When Ni₂GaS₃ [Cc] is calculated with rVV10, the average DOS within approximately ±0.4 eV of the Fermi level is 0.803 states/eV per atom. We ran hybrid DFT (HSE06) on the point defect Ge_Au in bcc gold (substituted fraction x = 1/32) and found that its average DOS within approximately ±0.4 eV of the Fermi level is 0.243 states/eV per atom. When the point defect Zn_Ag (5-fold site) in La₂Ag₃InAl₄ [P-4m2] (substituted fraction x = 1/12) is calculated with N12, the average DOS within approximately ±0.4 eV of the Fermi level is 0.484 states/eV per atom. When a two-dimensional crystal of InSb₂Se is calculated with DFT-PBEsol, the average DOS within approximately ±0.4 eV of the Fermi level is 0.427 states/eV per atom.